With MS1, we obtain for the (010) CoTiP surface (Pnma, #62) (7.0 Å film) a WF of 4.3 eV.
Calculations on a 2D form of TcAg2Br6 (R-3, #148) (1 layer) with MS-B86bl yield a WF of 5.7 eV.
With rev-vdW-DF2, we obtain for the (100) CuYSb2 surface (P4/nmm, #129) (4.3 Å film) (remark: doubtful) a WF of 4.4 eV.
Calculations on a neutral Se vacancy (next to 2 Sn and 1 Ti) in a sheet of TiSnS3Se (36-atom cell) with PBEsol (remark: doubtful) yield a WF of 5.5 eV.
With LDA, we obtain for the (001) MoTa2O6 surface (P42/mnm, #136) (17.0 Å film) a WF of 4.0 eV.
Calculations on the (110) CuRh8 surface (I4/mmm, #139) (11.3 Å film) with HSE06 yield a WF of 5.1 eV.
With MS-B86bl, we obtain for the (001) PdTiP surface (Pnma, #62) (10.9 Å film) a WF of 3.7 eV.
Calculations on a (10-10) film of Y6GaAs2 (about 14 Å thick (on the ordered crystal's own axes), with La for the outermost Y) with HSE12s yield a WF of 2.7 eV.